Crystal  Space group  Case  Functional  Remark  Result
bare Mo(110) surface  -  C atom (bonded to 3 H and O) of intact adsorbed Hf(MeCp)2Me(OMe), coverage 0.65 per nm²  r2SCAN+rVV10  partly dissociated, with a bond stretched by over 18%; at best metastable, as a reacted form is lower  C-H bond length (min) 1.09 Å; longest C–H bond 1.10 Å; C–O bond length 1.42 Å; height relative to the topmost heavy atom of the surface before adsorption 3.1 Å
anatase-phase TiO2 in which 1 La and 1 P replace Ti atoms in a cell of 16 formula units  -  lowest arrangement found, stress-free, space group P1, the ideal anatase cell's axes a ≤ b  PBEsol on r2SCAN+rVV10 geometries  not checked against measurements  average a-axis dynamical effective charge of titanium 6.59 e; average Born effective charge of Ti along the b axis 5.75 e; mean Born effective charge Z*cc of Ti 5.23 e; average a-axis dynamical effective charge of lanthanum 3.55 e; average Born effective charge of La along the b axis 4.99 e; mean Born effective charge Z*cc of La 5.37 e
S diffusion along the coincidence interface of Cu(111) with N-terminated wurtzite AlN(000-1)  -  matched at 13:9 surface cells, rotated by 13.9°, AlN strained by -2.2% and -2.2%  r2SCAN  this method missed its lab check; an idealized interface; the cell's two interfaces act on each other across the thin layer  energy of substitutional S relative to the lowest-energy S configuration there 0.01 eV; E(S_Cu + V_Cu pair) − E(most stable S state there) 0.15 eV; ΔE of the S interstitial or interstitialcy vs. the most stable S configuration there 0.00 eV
cubic Mo3Si (trimolybdenum silicide)  Pm-3n  S trapped at a vacancy of Si, S next to 12 Mo  r2SCAN  -  lowest of the three local vibrational mode energies of S (host atoms fixed) 22 meV; energy quantum of the second-highest of the three localised sulfur vibrations with the host held fixed 22 meV; vibrational quantum hν of S in a rigid host (stiffest of three modes) 22 meV
amorphous phase of In-Ga-Zn-O with 3:1:2 cation stoichiometry  -  O atom (neighbours Ga at 2.00 Å (which has 4 O), Ga at 2.07 Å (5 O), Zn at 2.14 Å (4 O), In at 2.16 Å (5 O); 2.42 Å from the defect) at an O vacancy holding one H (charge +1; as H on metal; the missing O was bonded to 3 In and 1 Ga; nearest metals Ga at 1.9 Å, In at 2.2 Å, In at 2.3 Å, In at 2.7 Å and Zn at 3.0 Å)  HSE06 on r2SCAN geometries  such values missed their lab check; a learned potential made the glass  oxygen-17 quadrupolar coupling C_Q 4.00 MHz; EFG asymmetry parameter η 0.77
HBr-treated Al2O3(1-102) (alpha phase, bare before treatment, 4.1 molecules adsorbed per nm²)  -  removal of one surface atom as AlBr3(g), 1.22 nm² cell  rev-vdW-DF2//r2SCAN+rVV10  not checked against measurements; an upper bound  lowest-energy removal cost among the sites examined, any ligands taken off the surface 5.97 eV
HfS2, P-3m1 phase, with 2.08% of Hf replaced by Ta (3.1 × 10^20 cm^-3)  -  bulk layered crystal, periodic array of neutral dopants, at the undoped r2SCAN+rVV10 lattice, no spin-orbit coupling  TASK on r2SCAN+rVV10 geometries  not checked against measurements  calculated mean energy of the majority-spin Ta d level in the gap relative to the VBM 1.47 eV; calculated bottom of the majority-spin tantalum d band inside the band gap above the valence-band edge 1.38 eV; calculated majority-spin Ta d gap-level top, E − E_VBM 1.53 eV; filling of the majority-spin tantalum d level in the gap 100 %; tantalum share of the majority-spin Ta d band in the band gap 52 %
Si-doped GaP (F-43m, 7.7×10²⁰ cm⁻³, 3.12% of P sites substituted)  -  periodic array of neutral dopants, at the undoped r2SCAN lattice, no spin-orbit coupling  TASK on r2SCAN geometries  not checked against measurements  hole–dopant coupling strength (RMS matrix element × cell volume, Δk = 0.58 Å⁻¹, 0.27 eV from the VBM) 100 eV Å³
amorphous phase of In-Ga-Zn-O with 4:1:1 cation stoichiometry  -  O atom (of a hydroxyl; neighbours In at 2.15 Å (which has 6 O), In at 2.16 Å (5 O); H at 0.978 Å; 0.98 Å from the defect) at interstitial H (charge -1; as a hydroxyl; nearest metals In at 2.6 Å, In at 2.7 Å, In at 2.8 Å, Zn at 3.2 Å and In at 3.2 Å)  LAK ΔSCF on r2SCAN geometries  a learned potential made the glass; it may ionize in a larger cell; metals trap two of the electrons, and in HSE06 such forms are almost never as stable as charge +1; without the cell's charged background, about 0.2 eV higher per unit of positive charge  O 1s core-level binding energy shift relative to the O average in the defect-free film 1.44 eV
an α-In2Se3-type monolayer of Al2SSe2 (Se-Al-S-Al-Se from the bottom)  -  uniform polarization reversal at fixed lattice, starting with the fourfold metal below and sixfold above, s is the path length over all atoms  r2SCAN+rVV10  not checked against measurements  Δz of the middle anion above the metals' average at s = 0.29 Å 0.34 Å; Δz of the middle anion above the metals' average at s = 0.57 Å 0.32 Å; Δz of the middle anion above the metals' average at s = 0.86 Å 0.28 Å; Δz of the middle anion above the metals' average at s = 1.15 Å 0.23 Å; Δz of the middle anion above the metals' average at s = 1.44 Å 0.15 Å; Δz of the middle anion above the metals' average at s = 1.69 Å 0.09 Å
the aqueous cleavage of the Ge-Si bond of Ge(OH)3-SiH3 (a cluster model of SiGe) by acid hydrolysis with H3O⁺  -  3 further explicit waters, etchant at 1 mol/L, an alternative to the lowest path found, direct path with no adduct  PBE0-D3(BJ)/SMD//B3LYP-D4  this method missed its lab check; probably too high, as the hydronium must stay beside the bond; ωB97M-V's barriers for Ge and SiGe are far above those from measured etch rates  Gibbs free energy of activation ΔG‡ at 25 °C for the greatest climb from the reactants or any previously reached minimum 226.4 kJ/mol
ζ-niobium pentoxide  -  Ni-on-Nb substitution (NiNb), with the pure elements as reservoirs  r2SCAN with HSE06 band edges  not checked against measurements  formation energy ΔEf with the Fermi level at the center of the bandgap 8.80 eV; most stable charge state with the Fermi level at midgap -3 e
vacant C site near the interface of SiO2 on 4H-SiC(1-100)  -  2.0 Å into the 4H-SiC from interface 1, at a site bonded to 4 Si, Fermi level at the VBM of 4H-SiC, against graphite  HISS  one site in one model; the defect moves or rebonds away from this site; not checked against measurements  E_f (q = +1) 2.64 eV
trigonal Al3Pd2  P-3m1  free-standing 0.84 nm thick (11-20) film, 4 atomic layers, 300 K, current along [1-100]  RPBE on rescaled r2SCAN geometries  not checked against measurements  Sharvin conductance per unit width 6.54 G₀/nm; ballistic conductance normalised to cross-sectional area 0.592 ×10¹⁵ S/m²; (G_bal/A)/(G_bal/A)_bulk 1.06; σ/σ_bulk in the constant relaxation time approximation with τ = τ_bulk 0.694
monoclinic HfO2  P21/c  Si on Hf's site next to interstitial Cu, charge 0, spin 1/2, about C1 symmetry, nucleus: Si with 3 O at 1.64 to 1.67 Å, 1 Cu at 2.16 Å and 1 Hf at 2.85 Å, part of the defect, 2.16 Å from the atom with the most spin  HSE06  the isotropic part lacks core polarization  ²⁹Si principal hyperfine coupling constant (smallest in magnitude) -769 MHz; ²⁹Si hyperfine parameter A2 (principal values ordered by magnitude) -770 MHz; largest-magnitude principal component of A(²⁹Si) -872 MHz
monoclinic ZrO2(-111) hydroxylated to 4.5 bridged OH groups/nm²  -  C atom (bonded to 2 H, C and S) of intact adsorbed BuSH, coverage 0.75 per nm²  r2SCAN+rVV10  at best metastable, as a reacted form is lower; a bond of the surface opens  C–H bond length 1.09 Å; internuclear distance of the carbon-carbon bond 1.52 Å; C–S bond length 1.83 Å; height relative to the topmost heavy atom of the surface before adsorption 2.1 Å
gas-phase abstraction WH2Cp2 + F → WHCp2 + HF  -  -  r2SCAN-D4//ωB97X-D3(BJ)  the same calculation in ωB97M-V missed its lab check on transition metals' reaction enthalpies; strong spin-orbit coupling is left out  reaction enthalpy ΔHr (298 K) -254.3 kJ/mol
cubic HfC (hafnium carbide)  Fm-3m  migration of the F interstitial, at rest F takes a site of C and pushes that atom out, at the highest saddle for diffusion in three dimensions, F next to 1 C  r2SCAN  -  F Bader charge -0.75 e; F Bader volume 7.5 Å³
amorphous In-Ga-Zn oxide (In:Ga:Zn = 2:3:1)  -  Ga atom (bonded to 4 O and 1 H; to 4 O without the defect; 1.97 Å from the defect) at interstitial H (charge -1; as H on metal; nearest metals Ga at 1.9 Å, Ga at 2.0 Å, In at 2.0 Å, Zn at 2.6 Å and In at 3.3 Å)  r2SCAN  not checked against measurements; a learned potential made the glass; usually not the lowest form at this charge; without the cell's charged background, about 0.2 eV higher per unit of positive charge; with the core hole its sign may differ  Ga 1s BE shift (initial state only) vs. mean Ga BE of the defect-free film 0.50 eV; initial-state contribution to the Ga 1s binding energy shift, referenced to the same atom with no defect present 0.12 eV
rhombohedral Pb2ZrTiO6 (PZT 50/50)  R3m  Rh-on-Pb substitution (RhPb), on the 3a site with 9 O neighbours at a mean 2.77 Å  DD-RSH-CAM  -  zero-phonon line (ZPL) for hole capture at q = -1 2.36 eV; lattice relaxation energy for hole capture by the -1 charge state 0.81 eV; average phonon energy ⟨ħω⟩ for hole trapping at a defect of charge -1 47 meV; classical hole capture barrier from the configuration coordinate diagram (initial charge -1) 0.75 eV; emission peak energy for radiative hole capture in charge state -1 1.55 eV; emission FWHM at 300 K for hole capture in charge state -1 0.54 eV
inward diffusion of O at the Pt(111) surface  -  the most weakly bound atom of an adsorbed layer of 10.6 O atoms/nm² (5 per cell), with the others left on the surface, from its most stable site up to 2.15 Å deep to that 2.15 to 4.3 Å deep  BEEF-vdW on rescaled rev-vdW-DF2 geometries  not checked against measurements; the layer reconstructs the surface, and other reconstructions may be lower; the saddle leads to a state with a displaced host atom  Ea (overall, without ZPE) 0.96 eV
Si-site Al at the commensurate tetragonal MoSi2(110)/TiN(111) heterointerface, Ti-terminated on the TiN side  -  one solute atom per 0.71 nm², matched at 4:9 surface cells, rotated by 0.1°, TiN strained by 0.9% and 0.6%  RPBE  not checked against measurements; an idealized interface, with no sites tried inside the TiN  min E_seg vs. substitutional solute in bulk MoSi2 (E_seg < 0: segregation favored) 0.03 eV
vapor-phase ligand metathesis of TaH3I2 with SiH4 giving TaH4I and SiH3I  -  -  CCSD(T)//ωB97X-D3(BJ)  not checked against measurements  reaction enthalpy ΔHr (298 K) 132.0 kJ/mol
wurtzite GaN  P63mc  Li on Ga's site next to interstitial Li, charge 0, spin 1/2, about Cs symmetry, nucleus: Li with 3 N at 1.96 to 2.05 Å, 1 Li at 2.03 Å and 4 Ga at 2.43 to 2.62 Å, part of the defect, 1.96 Å from the atom with the most spin  HSE06  -  isotropic hyperfine constant a(⁷Li) 10.6 MHz; lithium-7 axial hyperfine parameter (A∥ − a_iso)/2 4.16 MHz; ⁷Li quadrupole coupling constant (QCC) -0.27 MHz; EFG asymmetry parameter η 0.14; N↑ − N↓ in the atom's Voronoi cell 0.029 electrons; l = 0 projected spin population in the atom's PAW sphere 0.001 electrons
MgZnSe2  P-4m2  Hf on Zn's site, an ordered alloy  r2SCAN+rVV10 with HSE06 band edges  -  most positive thermodynamically stable charge state 2 e; lower end of the stable charge-state range 0.00 e
a single Ni adatom on bare InP(110)  -  -  transition-state theory on HSE06//r2SCAN+rVV10 with r2SCAN+rVV10's prefactor  the same calculation in r2SCAN+rVV10 missed its lab check on barriers; the adatom is metastable, as it's lower once it enters or rearranges the surface; it lies within the top layers, so is no ordinary adatom  surface-diffusion hop rate per path, lowest-barrier direction, 25 °C 1800 s⁻¹; surface-diffusion hop rate per path, lowest-barrier direction, 100 °C 140000 s⁻¹; surface-diffusion hop rate per path, lowest-barrier direction, 250 °C 1.9e+07 s⁻¹; surface-diffusion hop rate per path, lowest-barrier direction, 400 °C 3e+08 s⁻¹
activated complex for chlorine diffusion into the (110) face of CoSi2 terminated by cobalt and silicon  -  1.2 Cl atoms/nm², between its most stable site up to 2.15 Å deep and that 2.15 to 4.3 Å deep  rev-vdW-DF2  the saddle leads to a state with a displaced host atom  largest atomic displacement in the host lattice 0.82 Å; energy cost of distorting the host lattice 3.69 eV
amorphous SrTiO3  -  reaction Ti-O + NH3 → Ti-NH2 + H-O of one molecule with one Ti-O bond, at one 1.77 Å bond picked for a low transition state, with the attacked Ti bonded to 5 O, and the leaving O to 1 Ti and 3 Sr at angles of 91°, 100° and 147° to the bond  transition-state theory on r2SCAN+rVV10  not checked against measurements; a learned potential made the glass; other bonds change too; the search is unsure in glasses with a metal; includes the molecule's move from another atom, where it may react more easily; the attacked bond doesn't fully break; no tunnelling or back reaction  log₁₀ k (k in s⁻¹, from the reactant complex, 400 °C) 11.7; log₁₀ k (k in s⁻¹, from the reactant complex, 900 °C) 12.3
aqueous-phase scission of the titanium–oxygen bond in Ti(OH)3-OTi(OH)3 (a molecular model for TiO2) by HF  -  no further explicit waters, etchant at 1 mol/L, a path on which the metal first binds the new group  PBE0-D3(BJ)/SMD//B3LYP-D4  this method missed its lab check; the metal has fewer neighbors than in many solids, so may react far more easily than its film; the metal may hold too few waters; ωB97M-V's barriers on metals are below measured ones; forms with a further bridge, which can be much lower, were left out  Gibbs free energy of activation ΔG‡ at 25 °C for the greatest climb from the reactants or any previously reached minimum 60.8 kJ/mol; log10 k (Eyring, per bond, k in s⁻¹, 25 °C, 1 M etchant) 2.1
rupture by HF in an aqueous medium of the silicon-silicon bond in the SiF3-Si(SiH3)(GeH3)2 cluster used to model SiGe  -  3 further explicit waters, etchant at 1 mol/L, associative path  ωB97M-V/C-PCM//B3LYP-D4  this method missed its lab check  G_rel of the reactant complex (RC) at 25 °C, with the infinitely separated reactants set to zero 39.9 kJ/mol; G_rel of the 1st intermediate (adduct, T = 25 °C, referenced to separated reactants) 26.3 kJ/mol; G(TS2) − G(separated reactants) for the Si–Si bond-breaking step at 25 °C 94.2 kJ/mol; relative Gibbs energy ΔG of INT2 (bond cleaved, incoming group bound to the central atom, 25 °C, separated reactants as zero) 77.3 kJ/mol; ΔG(25 °C) for separated reactants → TS3 (H transfer accompanying Si–O formation) 75.8 kJ/mol; free energy of the product complex with respect to the isolated reactants at 25 °C -63.0 kJ/mol
BH3* + Cl* → BH2* + HCl* on Ru(0001) predosed to 5.9 Cl per nm²  -  1.02 nm² cell  harmonic transition-state theory on r2SCAN+rVV10//rev-vdW-DF2  the same calculation in rev-vdW-DF2 missed its lab check on clean surfaces' barriers  log10 k_fwd (s⁻¹ per site, unit coverages) at 200 °C -4.8; log10 k_fwd (s⁻¹ per site, unit coverages) at 300 °C -1.7; log10 k_fwd (s⁻¹ per site, unit coverages) at 400 °C 0.5; common logarithm of the rate constant of the back reaction in s⁻¹ per site, at 300 °C and unit coverages 3.9
amorphous SiO2 with a surface OH density of 4.1 nm⁻²  -  band of the symmetric Si-O stretch of O bonded to two Si (mixed with the rock of CH3 bonded to Si; motion of the slab's own bonds; 2 modes per cell) at the reacting site after the step O-H* + O-SiMe2(NMe2)* → (O)2SiMe2* + HNMe2 (earlier: SiMe2(NMe2)2 binds at O-H and loses NMe2 as HNMe2), 1.5 nm² cell  r2SCAN+rVV10  not checked against measurements; one small patch, and a learned potential made the glass; the product may have lower forms; less sure, as it couples to atoms that were held  infrared intensity I⊥ (per cell, field perpendicular to the surface plane) 8.2 km/mol